Calculated properties

According to r2SCAN meta-GGA, interstitial Mn (Mn_{i}) in zincblende ZnSe has a Bader charge of the Mn atom (defect charge +2) of 1.08 e and a Bader charge of the Mn atom (defect charge +1) of 0.82 e.